the oxidation of the Ge–H bond in the Ge cluster model GeH2(GeH3)-H by H2O2 in aqueous solution (+3 explicit H2O, 1 M etchant, 1-step oxidation) was studied in r2SCAN-D4/SMD//B3LYP-D4 (remark: this method missed its lab check), where its G_rel of the reactant complex (RC) at 25 °C, with the infinitely separated reactants set to zero equals 28.0 kJ mol⁻¹, its Gibbs free energy of activation relative to the separated reactants at 25 °C (Ge–O and H–O forming, Ge–H and O–O breaking, 4 H transferred) equals 92.3 kJ mol⁻¹ and its ΔG of the product complex vs. separated reactants (25 °C) equals -335.7 kJ mol⁻¹.

Within rev-vdW-DF2, the decomposition of chemisorbed or physisorbed TiBr2 to surface-bound TiBr and Br on N/Ti-terminated TiN(100) (remark: this method missed its lab check) is found to have an activation barrier relative to the adsorbed reactant of 1.45 eV.

the gas-phase ligand-exchange reaction MoF6 + TiCl4 → MoClF5 + TiCl3F was studied in transition-state theory with Eckart tunneling on ωB97M-V//ωB97X-D3(BJ) (ωB97X-V for some structures) (remark: not checked against measurements), where its common logarithm of the limiting high-pressure reaction probability per collision at 100 °C equals -11.4, its common logarithm of the limiting high-pressure reaction probability per collision at 200 °C equals -10.1, its common logarithm of the limiting high-pressure reaction probability per collision at 300 °C equals -9.3 and its common logarithm of the limiting high-pressure reaction probability per collision at 400 °C equals -8.6.

Br on Se's site in free-standing monolayer 2H-WSe2 was studied in dielectric-dependent range-separated hybrid r2SCAN (remark: such values missed their lab check), where its charge-state transition level (0/+) referenced to the VBM equals 1.57 eV, its charge-state transition level (0/+) under the CBM equals 1.01 eV, its ε(+1/0) − E_vac equals -4.20 eV, its charge-state transition level (-/0) referenced to the VBM equals 2.29 eV, its charge-state transition level (-/0) under the CBM equals 0.29 eV and its ε(0/-1) − E_vac equals -3.48 eV.

An O atom (bonded to 2 In and 1 Zn; 2.53 Å from the defect) at interstitial H (charge -1; as H on metal; nearest metals In at 1.9 Å, In at 2.0 Å, In at 2.2 Å, Zn at 2.9 Å and Ga at 3.2 Å) in In-Ga-Zn oxide (amorphous, 2:2:1 metal atomic ratio) was studied in DFT-r2SCAN (remark: such values missed their lab check; a learned potential made the glass; usually not the lowest form at this charge), where its ¹⁷O quadrupole coupling constant (C_Q) equals 5.27 MHz and its electric-field-gradient (EFG) asymmetry η equals 0.59.

The band of the umbrella of CH3 bonded to N (mixed with the antisymmetric deformation of CH3 bonded to N; antisymmetric deformation of CH3 bonded to Si; the higher in wavenumber of 2 such; one mode per cell) at the reacting site after the step SiMe3(NMe2) → SiMe3* + NMe2* on bare AlN(10-10) (0.9 nm² per periodic cell) was studied in r2SCAN+rVV10 (remark: the product may have lower forms), where its harmonic wavenumber equals 1450 cm-1.

Within harmonic transition-state theory on RPBE//rev-vdW-DF2, the reaction Ta(CH3NCH2)(N(CH3)2)* → Ta(N(CH3)2)* + CH3NCH2* on N-terminated ε-TaN(10-11) is found to have a base-10 logarithm of the forward reaction rate constant in s⁻¹ at 200 °C of 4.0, a base-10 logarithm of the forward reaction rate constant in s⁻¹ at 300 °C of 5.6, a base-10 logarithm of the forward reaction rate constant in s⁻¹ at 400 °C of 6.7 and a log10 of the site-normalized backward rate constant in s⁻¹ at unit coverages, 300 °C of 2.0.

Within LAK on r2SCAN geometries, an O atom (bonded to 2 In, 1 Ga and 1 Zn; 3.42 Å from the defect) at interstitial H (charge +1; as a hydroxyl; nearest metals Zn at 2.4 Å, Zn at 2.5 Å, Zn at 2.7 Å, Ga at 3.1 Å and Ga at 3.1 Å) in amorphous In-Ga-Zn oxide (In:Ga:Zn = 1:2:1) (remark: such values missed their lab check; a learned potential made the glass; the sign means little, as η is near 1) is found to have a ¹⁷O quadrupole coupling constant (C_Q) of -2.73 MHz.

Within ωB97M-V//ωB97X-D3(BJ), the gas-phase dissociative electron attachment e⁻ + SnH2(PMe3) → SnH(PMe3)⁻ + H (remark: not checked against measurements; a ground state's spin is unsure) is found to have a thermochemical threshold at 0 K of 2.33 eV.

Within PBE0-D3(BJ), the gas-phase reaction Ru(EtCp)2 + NH3 → Ru(EtCp)(NH2) + EtCpH (remark: not checked against measurements; the saddle lies below the separated products; the barrier from the reactants' complex may be much higher) is found to have a single-step enthalpy of the transition state relative to separated reactants at 298 K of 215.0 kJ mol⁻¹ and an activation entropy at 298 K and 1 bar for a single step, relative to separated reactants of -145 J/(mol K).

hydroxylated rutile SnO2(110), with 4.7 terminal OH and 4.7 bridging OH per nm², after adsorbing 1.6 HCl per nm² (1.29 nm² slab cell) was studied in r2SCAN+rVV10 (remark: sensitive to the slab's thickness), where its average Bader charge, before surface modification, on surface O atoms that receive 1 added H equals -1.24 e and its avg. Bader partial charge, surface O carrying 1 added H, after modification equals -1.26 e.

Within rev-vdW-DF2, an adlayer of CHC on Si/Ti-terminated Ti5Si3(0001) (1.44 nm² cell) is found to have a work function for an areal density of 4.2 adsorbates per nm² of 4.27 eV and an average Bader charge per adsorbate at a coverage of 4.2 nm⁻² of -2.11 e.

Within r2SCAN with a full core hole, an O atom (neighbours Zn at 1.90 Å (which has 5 O), In at 2.04 Å (5 O), In at 2.19 Å (6 O)) in non-crystalline InGaZnO4 (pristine structure from quench run 2, 1 eV line broadening, absolute energy scale set by the measured peak of ZnO) (remark: not checked against measurements; a learned potential made the glass) is found to have an O K-edge absorption intensity at the top of peak 1 of 3 (as a cross section) of 0.97 Mb, an O K-edge absorption cross section at the 2nd of 3 peaks of 0.61 Mb and an O K-edge absorption cross section at the 3rd of 3 peaks of 0.71 Mb.

Within scalar-relativistic MP2, an isolated pair of neutral Ag and Pt atoms (lowest electronic state found, relative to the separate atoms) (remark: not checked against measurements; lacks spin-orbit coupling, which matters here) is found to have an energy relative to the separated atoms at R = 1.8 Å of 5.567 eV, an energy relative to the separated atoms at R = 2 Å of 0.479 eV, an energy relative to the separated atoms at R = 2.2 Å of -1.576 eV and an energy relative to the separated atoms at R = 2.4 Å of -2.274 eV.

Within DFT-PBEsol, Sn on W's site at the 1/2⟨111⟩ screw dislocation in W (Im-3m) (Burgers vector 1/2⟨111⟩, line along ⟨111⟩, one defect per 8.2 Å of line) is found to have a distance between Sn and its closest neighboring atom at the core of 2.72 angstrom, a q_Löwdin(Sn) at the dislocation core of -0.31 e, a separation between the most favourable binding site and the centre of the dislocation core of 1.5 angstrom and an excess Voronoi volume of the lowest-energy site, evaluated in the undecorated dislocation core of 3.4 %.

Within a collision-limit estimate on PBE0-D3(BJ), the gas-phase reaction Ge(NMe2)4 → Ge(NMe2)3 + NMe2 (remark: not checked against measurements) is found to have a log10 of the upper limit to the high-pressure-limit rate constant (s⁻¹) at 200 °C of -10.3, a log10 of the upper limit to the high-pressure-limit rate constant (s⁻¹) at 300 °C of -4.8 and a log10 of the upper limit to the high-pressure-limit rate constant (s⁻¹) at 400 °C of -1.0.

Within one-shot HSE06 on r2SCAN+rVV10 orbitals and geometries, a slab model of the monoclinic HfO2 (-111) surface (P21/c, free-standing, 6 cation layers) (clean surfaces, 1 Mg substituting for Hf and 1 O vacancy per 44 Å² cell, dopants in the central layers) (remark: not checked against measurements; the k-mesh can miss a band edge) is found to have an E_vac − E_VBM at the surface with the higher E_vac of 7.60 eV, an E_vac − E_VBM at the surface with the lower E_vac of 7.39 eV, an electron affinity of the surface with the higher vacuum level of 2.86 eV, an electron affinity χ at the face with the lower vacuum level of 2.66 eV and a computed E_gap (counting any surface states) of 4.73 eV.

Within ωB97M-V//ωB97X-D3(BJ), gaseous SnHF2 (name: difluorohydridotin) is found to have a proportion of Sn 5p character in the extra electron's orbital in the optimised anion structure of 41 %, a proportion of Sn 5s character in the extra electron's orbital in the optimised anion structure of 25 %, a proportion of H 1s character in the extra electron's orbital in the optimised anion structure of 19 %, a proportion of F 2p character in the extra electron's orbital in the optimised anion structure of 12 % and a r.m.s. radius of the attached electron's orbital in the geometry-optimised anion of 1.9 angstrom.

Within rev-vdW-DF2, Ru(0001) with one top-layer Ru atom replaced by Ti is found to have a height of the titanium atom over the uppermost atoms of the pristine surface of 0.10 angstrom, an off-center displacement of Ti of 0.10 angstrom, a closest titanium–ruthenium contact distance of 2.65 angstrom, a q_Bader(Ti) of 1.22 e and a Δr_max (host atoms) of 0.04 angstrom.

Within r2SCAN+rVV10, the reaction O-H* + MoO2Cl2 → O-MoO2Cl* + HCl (first ligand exchange) on m-HfO2(-111) surface with mixed hydroxylation, 2.3 bridging and 2.3 terminal OH per nm² (in-plane supercell area 1.31 nm²) (remark: the saddle covers only part of the step) is found to have a R(H-Cl) in the transition-state geometry, new bond of 2.04 angstrom, a R(Mo-O) in the transition-state geometry, new bond of 2.04 angstrom, a transition-state interatomic distance of the O–H bond broken in the reaction of 0.99 angstrom, a transition-state interatomic distance of the Mo–Cl bond broken in the reaction of 3.28 angstrom and a lower bound on ν_imag at the transition state of 87 cm-1.

zinc blende GaN with In on 25% of the cation sites (stress-free, one quasi-random Ga36In12N48 cell) was studied in HSE06 on r2SCAN+rVV10 geometries (remark: not checked against measurements), where its valence band offset relative to the wurtzite phase (anion-aligned) equals 0.01 eV and its conduction band edge position relative to the wurtzite conduction band edge, aligned at the anions equals -0.18 eV.

Within DFT-PBEsol, an isolated Mg adatom on Cu(111) (unreacted with the surface) (remark: the same calculation in r2SCAN+rVV10 missed its lab check) is found to have a −E_ads, relative to the free atom (positive for stable adsorption) of 1.95 eV.

Within rev-vdW-DF2, an ordered monolayer of the silanetriol C11H26O4Si (O-H* + R-Si(OH)3 → O-Si(OH)2R* + H2O, R = 11-hydroxyundecyl) on OH-terminated α-cristobalite SiO2(101) (single silanols, 4.9 nm⁻²) (remark: not checked against measurements; the silanes aren't cross-linked; a small difference, which magnifies errors) is found to have a differential reaction energy per molecule from 2.45 to 4.90 molecules/nm² (negative = favorable) of -1.7 eV.

the formation of NH2* and HCl* from NH3* and Cl* on the Si-terminated (011) facet of MnP-type RhSi (b < a < c setting) was studied in harmonic transition-state theory on r2SCAN+rVV10//rev-vdW-DF2 (remark: the same calculation in rev-vdW-DF2 missed its lab check on barriers; a lower minimum lies just before the saddle), where its log10(kf/s⁻¹) at 200 °C, per site at unit coverages equals 0.3, its log10(kf/s⁻¹) at 300 °C, per site at unit coverages equals 2.7 and its log10(kf/s⁻¹) at 400 °C, per site at unit coverages equals 4.4.

the reaction IrCp(CO)2(g) + 5/2 N2H4(g) → Ir(s) + 5 HCN(g) + 2 CO(g) + 5 H2(g) was studied in RPBE//rev-vdW-DF2 (remark: this method missed its lab check, putting depositions too far uphill), where its ZPE-uncorrected reaction energy (electronic energies only) equals 5.71 eV, its free energy change of the reaction at 200 °C, 1 bar of each gas equals -1.54 eV, its free energy change of the reaction at 300 °C, 1 bar of each gas equals -2.74 eV and its free energy change of the reaction at 400 °C, 1 bar of each gas equals -3.95 eV.

the Al(GeH3)Cl + Cl⁻ channel of DEA to gaseous Al(GeH3)Cl2 was studied in B2GP-PLYP-D3(BJ)//ωB97X-D3(BJ) (remark: not checked against measurements), where its thermochemical threshold at 0 K equals 1.41 eV.

Sb on Zn's site in wurtzite ZnO (P63mc) (charge +1, no free-carrier scattering, 1e20 defects/cm³) was studied in HSE06 (partly with r2SCAN force constants) + T-matrix and Boltzmann transport (remark: the same calculation in r2SCAN missed its lab check on dopants that give free carriers; the defect's scattering is probably a little low), where its κL (⊥ c, 300 K) equals 22.4 W m-1 K-1 and its lattice contribution to the thermal conductivity in the c direction at room temperature equals 23.8 W m-1 K-1.

the gas-phase dissociative ionization e⁻ + dmae → (CH3)2NCH2CH2⁺ (rearranged) + O + 2 e⁻ (parent molecule: 2-dimethylaminoethoxyl radical) was studied in PBE0-D3(BJ)//ωB97X-D3(BJ) (remark: not checked against measurements), where its thermochemical threshold at 0 K equals 8.81 eV.

NH3_ads on molybdenum (111) was studied in optB88-vdW//rev-vdW-DF2 (remark: the same calculation in rev-vdW-DF2 missed its lab check), where its adsorption energy ΔE_ads (exothermic negative) equals -1.09 eV.

Within DFT-PBEsol, Ru replacing Al in Ni2Al3 (No. 164) (Wyckoff position 1a of Al) (remark: not checked against measurements; it's magnetic in only some functionals) is found to have a relative formation energy of Ru (most stable site = 0) under extreme Ni-rich conditions, at which a native defect forms at no energy cost of 3.32 eV, a relative formation energy of Ru (most stable site = 0) under extreme Al-rich conditions, at which a native defect forms at no energy cost of 4.08 eV and a formation energy relative to the most stable Ru site, at the midpoint of the chemical potential range of 3.62 eV.

An In atom (bonded to 6 O; 2.83 Å from the defect) at interstitial H (charge +1; as a hydroxyl; nearest metals Ga at 2.4 Å, In at 2.7 Å, Ga at 2.8 Å, In at 2.8 Å and In at 2.8 Å) in amorphous In-Ga-Zn oxide (In:Ga:Zn = 4:2:3) was studied in DFT-r2SCAN (remark: such values missed their lab check, which had only other elements; a learned potential made the glass), where its quadrupole coupling constant C_Q of ¹¹⁵In equals -145 MHz and its electric-field-gradient (EFG) asymmetry η equals 0.82.

Within ωB97M-V without VV10//ωB97X-D3(BJ), gaseous PI2 (name: phosphorus diiodide) (remark: not checked against measurements) is found to have an electronic contribution to the mean static polarizability of 14.8 Å3.